First-principles data

At the ωB97M-V//r2SCAN+rVV10 level, the reaction Co* + 2 Cl* + Hacac(g) → Co vacancy + CoCl(acac)(g) + HCl(g) at a top Co atom (originally bonded to 5 Cl) on CoCl2(10-14) (1.49 nm² cell) (remark: r2SCAN+rVV10 missed its lab check on which materials etch) shows an overall reaction energy, normalised to the number of atoms removed of 2.76 eV.
According to RPBE//r2SCAN+rVV10, the reaction Al* + 3 HCl(g) + 2 pyridine(g) → Al vacancy holding 3 H + AlCl3(py)2(g) (py = pyridine) at a top Al atom (originally bonded to 3 O) on bare amorphous Al2O3 surface (simulation cell with a 1.11 nm² cross-section parallel to the surface) (remark: not checked against measurements; one patch of a glass that a learned potential made) has an overall reaction energy, normalised to the number of atoms removed of -3.32 eV.
At the HSE06-D3(BJ)//r2SCAN+rVV10 level, the etch reaction LiF(s) + NMe3(g) → LiF(NMe3)(g) of bulk solid phase of LiF [Fm-3m] (remark: only r2SCAN+rVV10 has a lab check's verdict) shows an overall reaction energy, normalised to the number of atoms removed of 2.22 eV.
According to r2SCAN+rVV10, the reaction Ga* + 3 F* + HCl(g) → GaF2Cl(g) + HF(g) at the added Ga atom (originally bonded to 6 F) on GaF3(01-12) with one added GaF3 unit (2.01 nm² cell) (remark: this method missed its lab check on which materials etch) has an overall reaction energy, normalised to the number of atoms removed of 2.58 eV.
According to rev-vdW-DF2//r2SCAN+rVV10, the reaction Co* + Htfac(g) → Co(tfac)(g) + 0.5 H2(g) (tfac = trifluoroacetylacetonate) at the added Co atom (originally bonded to 3 Co) on Co(0001) with a single adatom (simulation cell with a 1.31 nm² cross-section parallel to the surface) (remark: not checked against measurements) has an overall reaction energy, normalised to the number of atoms removed of 1.98 eV.
According to RPBE//r2SCAN+rVV10, the reaction Sc* + 3 F* + Hacac(g) → Sc vacancy + ScF2(acac)(g) + HF(g) at a top Sc atom (originally bonded to 6 F) on hexacoordinate site on the (100) face of ScF3 (simulation cell with a 1.62 nm² cross-section parallel to the surface) (remark: r2SCAN+rVV10 missed its lab check on which materials etch; includes a rearrangement of the surface; the vacancy's form may be peculiar to r2SCAN+rVV10) has an overall reaction energy, normalised to the number of atoms removed of 3.53 eV.
At the ωB97M-V//r2SCAN+rVV10 level, the reaction Hf* + 4 F* + SiCl4(g) → Hf vacancy + HfF3Cl(g) + SiFCl3(g) at a top Hf atom (originally bonded to 5 F and 1 O) on amorphous HfO2 (6.7 F nm⁻²) (simulation cell with a 1.19 nm² cross-section parallel to the surface) (remark: r2SCAN+rVV10 missed its lab check on which materials etch; one patch of a glass that a learned potential made; the surface is metastable, as it has a lower form) shows an overall reaction energy, normalised to the number of atoms removed of 4.14 eV.
According to RPBE//r2SCAN+rVV10, the etch reaction 1/2 Cu2O(s) + Hhfac(g) → Cu(hfac)(g) + 0.5 H2O(g) of bulk Cu2O [Pn-3m] (remark: only r2SCAN+rVV10 has a lab check's verdict) has an overall reaction energy, normalised to the number of atoms removed of 1.06 eV.
At the HSE06-D3(BJ)//r2SCAN+rVV10 level, the reaction La* + 3 F* + 3 Al(CH3)3(g) → La vacancy + La(CH3)3(g) + 3 AlF(CH3)2(g) at a top La atom (originally bonded to 9 F) on LaF3(0001) facet (simulation cell with a 1.33 nm² cross-section parallel to the surface) (remark: r2SCAN+rVV10 missed its lab check on which materials etch) shows an overall reaction energy, normalised to the number of atoms removed of 7.96 eV.
According to ωB97M-V//r2SCAN+rVV10, the reaction Sn* + 4 F* + 2 Sn(acac)2(g) → Sn vacancy + SnF2(acac)2(g) + 2 SnF(acac)(g) at a top Sn atom (originally bonded to 5 O and 1 F) on surface-fluorinated rutile-type SnO2(110) with an areal F density of 9.3 nm⁻² (simulation cell with a 1.29 nm² cross-section parallel to the surface) (remark: r2SCAN+rVV10 missed its lab check on which materials etch; sensitive to the slab's thickness) has an overall reaction energy, normalised to the number of atoms removed of 4.62 eV.
According to rev-vdW-DF2//r2SCAN+rVV10, the reaction Y* + 3 F* + Hhfac(g) → Y vacancy + YF2(hfac)(g) + HF(g) at a top Y atom (originally bonded to 8 F) on YF3(010) (1.66 nm² cell) (remark: r2SCAN+rVV10 missed its lab check on which materials etch) has an overall reaction energy, normalised to the number of atoms removed of 4.87 eV.
According to HSE06-D3(BJ)//r2SCAN+rVV10, the etch reaction ZnO(s) + 2 HCl(g) + en(g) → ZnCl2(en)(g) + H2O(g) (en = ethylenediamine) of bulk ZnO [P63mc] (remark: only r2SCAN+rVV10 has a lab check's verdict) has an overall reaction energy, normalised to the number of atoms removed of -1.71 eV.
At the RPBE//r2SCAN+rVV10 level, the reaction Hf* + 4 F* + 2 pyridine(g) → Hf vacancy + HfF4(py)2(g) (py = pyridine) at a top Hf atom (originally bonded to already come out onto the surface, 6.3 Å from its site, and has 6 F) on surface-fluorinated monoclinic HfO2(-111) (F coverage: 18.3 atoms/nm²) (with surface reconstruction, 1.31 nm² surface cell) (remark: not checked against measurements; the surface has many rebuilt forms, and lower ones may exist; the surface is metastable, as it has a lower form) shows an overall reaction energy, normalised to the number of atoms removed of -0.13 eV.
At the rev-vdW-DF2//r2SCAN+rVV10 level, the reaction Sn* + 4 F* + 3 Al(CH3)3(g) → Sn vacancy + SnF(CH3)3(g) + 3 AlF(CH3)2(g) at a top Sn atom (originally bonded to 6 F) on SnF4(001) facet (simulation cell with a 1.65 nm² cross-section parallel to the surface) (remark: r2SCAN+rVV10 missed its lab check on which materials etch) shows an overall reaction energy, normalised to the number of atoms removed of -1.12 eV.
According to ωB97M-V//r2SCAN+rVV10, the reaction Hf* + 4 F* + 3 HNMe2(g) → Hf vacancy + HfF(NMe2)3(g) + 3 HF(g) at a top Hf atom (originally bonded to 6 F) on HfF4(100) facet (simulation cell with a 1.52 nm² cross-section parallel to the surface) (remark: r2SCAN+rVV10 missed its lab check on which materials etch) has an overall reaction energy, normalised to the number of atoms removed of 7.12 eV.
According to ωB97M-V//r2SCAN+rVV10, the etch reaction ZrF4(s) + 3 C2H6(g) → ZrF(C2H5)3(g) + 3 HF(g) of bulk solid phase of ZrF4 [C2/c] (remark: only r2SCAN+rVV10 has a lab check's verdict) has an overall reaction energy, normalised to the number of atoms removed of 10.14 eV.
According to rev-vdW-DF2//r2SCAN+rVV10, the etch reaction MnCl2(s) + 2 Hhfac(g) → Mn(hfac)2(g) + 2 HCl(g) of bulk solid phase of MnCl2 [R-3m] (remark: only r2SCAN+rVV10 has a lab check's verdict) has an overall reaction energy, normalised to the number of atoms removed of 1.57 eV.
At the HSE06-D3(BJ)//r2SCAN+rVV10 level, the reaction Zn* + 2 F* + 2 HBr(g) → Zn vacancy + ZnBr2(g) + 2 HF(g) at a top Zn atom (originally bonded to 5 F) on ZnF2(110) facet (simulation cell with a 1.65 nm² cross-section parallel to the surface) (remark: r2SCAN+rVV10 missed its lab check on which materials etch) shows an overall reaction energy, normalised to the number of atoms removed of 1.76 eV.
According to r2SCAN+rVV10, the etch reaction SrF2(s) + CH3OH(g) → SrF(OCH3)(g) + HF(g) of bulk SrF2 [Fm-3m] has an overall reaction energy, normalised to the number of atoms removed of 5.35 eV.
According to HSE06-D3(BJ)//r2SCAN+rVV10, the reaction Hf* + 4 F* + SiCl4(g) → Hf vacancy + HfF3Cl(g) + SiFCl3(g) at a top Hf atom (originally bonded to 6 F) on amorphous HfOF2 (simulation cell with a 1.39 nm² cross-section parallel to the surface) (remark: r2SCAN+rVV10 missed its lab check on which materials etch; one site of one small amorphous model) has an overall reaction energy, normalised to the number of atoms removed of 2.23 eV.
According to r2SCAN+rVV10, the reaction In* + 3 F* + 3 Ga(NMe2)3(g) → In vacancy + In(NMe2)3(g) + 3 GaF(NMe2)2(g) at a top In atom (originally bonded to 6 F) on InF3(01-12) facet (simulation cell with a 1.17 nm² cross-section parallel to the surface) (remark: this method missed its lab check on which materials etch) has an overall reaction energy, normalised to the number of atoms removed of 4.68 eV.
According to ωB97M-V//r2SCAN+rVV10, the reaction Al* + 3 F* + 2 PMe3(g) → Al vacancy + AlF3(PMe3)2(g) at a top Al atom (originally bonded to 5 F) on α-AlF3(01-12) at its fivefold-coordinated site (simulation cell with a 1.92 nm² cross-section parallel to the surface) (remark: not checked against measurements) has an overall reaction energy, normalised to the number of atoms removed of 3.35 eV.
According to ωB97M-V//r2SCAN+rVV10, the reaction Ni* + 2 CH3COOH(g) → Ni vacancy holding 2 H + Ni(CH3COO)2(g) at a top Ni atom (originally bonded to 5 O) on clean (100) surface of NiO (simulation cell with a 1.38 nm² cross-section parallel to the surface) (remark: r2SCAN+rVV10 missed its lab check on which materials etch; a structure isn't fully relaxed; another spin state is close in energy) has an overall reaction energy, normalised to the number of atoms removed of 1.11 eV.
At the rev-vdW-DF2//r2SCAN+rVV10 level, the etch reaction TiO2(s) + 4 Hacac(g) → Ti(acac)4(g) + 2 H2O(g) of bulk TiO2 [P42/mnm] (remark: only r2SCAN+rVV10 has a lab check's verdict) shows an overall reaction energy, normalised to the number of atoms removed of 0.77 eV.